Simulation summary

LAK on r2SCAN geometries gives a Ga atom (bonded to 4 O; 3.67 Å from the defect) at an O vacancy (charge 0; the missing O was bonded to 1 Ga and 3 Zn; nearest metals Zn at 1.7 Å, Zn at 1.8 Å, Ga at 1.8 Å, Zn at 2.6 Å and In at 3.4 Å) in amorphous form of InGaZnO4 (remark: such values missed their lab check; a learned potential made the glass) a ⁷¹Ga quadrupole coupling constant (C_Q) of 11.5 MHz.